Calculated properties

HfO2 [Pca21], Ta on Hf's site next to Y on Hf's site | HSE06 hybrid DFT (remark: some electrons of Ta_Hf–Y_Hf(-5) may be the host's own; Ta_Hf–Y_Hf(-5) may not be converged; some electrons of Ta_Hf–Y_Hf(-6) may be the host's own; Ta_Hf–Y_Hf(-6) may not be converged) | transition level above valence band (-5/-6): 5.72 eV | transition level below conduction band (-5/-6): 0.37 eV
wurtzite AlN [P63mc], Ge on Al's site next to interstitial H | HSE06 hybrid DFT | metastable transition level above valence band (+2/+1): 3.59 eV | metastable transition level below conduction band (+2/+1): 2.01 eV | metastable transition level above valence band (+1/0): 1.80 eV | metastable transition level below conduction band (+1/0): 3.80 eV | metastable transition level above valence band (0/-1): 5.54 eV | metastable transition level below conduction band (0/-1): 0.06 eV
Ge$_{2}$ON$_{2}$ [Cmc2$_{1}$], Sb replacing Ge | r2SCAN with HSE06 band edges | emission width at 300 K (hole capture at charge 0): 0.72 eV
3C-carborundum, Co replacing Si | HSE06 hybrid DFT | transition level above valence band (+1/0): 1.02 eV | transition level below conduction band (+1/0): 1.21 eV | transition level above valence band (0/-1): 1.40 eV | transition level below conduction band (0/-1): 0.83 eV | transition level above valence band (-1/-2): 1.89 eV | transition level below conduction band (-1/-2): 0.34 eV